DFT results

With spin-polarised G0W0@r²SCAN (with PBEsol+U's spin-orbit coupling added), we obtain for Mg3VO4 [P2/c] (start: r²SCAN) a fundamental gap from one-shot GW on top of r2SCAN with SOC included of 3.43 eV, an exchange splitting of the conduction band edge from G0W0 on top of r2SCAN including spin-orbit coupling of 0.00 eV and an onset of unoccupied d states measured from the conduction band bottom (G0W0+SOC, r2SCAN starting point) of 1.42 eV. With spin-polarised G0W0@r²SCAN (with PBEsol+U's spin-orbit coupling added), we obtain for rhombohedral CrAl3O6 [R3, No. 146] (start: r²SCAN) a fundamental gap from one-shot GW on top of r2SCAN with SOC included of 5.52 eV, an exchange splitting of the conduction band edge from G0W0 on top of r2SCAN including spin-orbit coupling of 0.00 eV and an onset of unoccupied d states measured from the conduction band bottom (G0W0+SOC, r2SCAN starting point) of 0.00 eV. With spin-polarised G0W0@r²SCAN (with r²SCAN+U's spin-orbit coupling added), we obtain for cubic Ga3VSb4 [P-43m, No. 215] (start: r²SCAN) a fundamental gap from one-shot GW on top of r2SCAN with SOC included of 0.87 eV, an exchange splitting of the conduction band edge from G0W0 on top of r2SCAN including spin-orbit coupling of 0.00 eV and an onset of unoccupied d states measured from the conduction band bottom (G0W0+SOC, r2SCAN starting point) of 0.08 eV.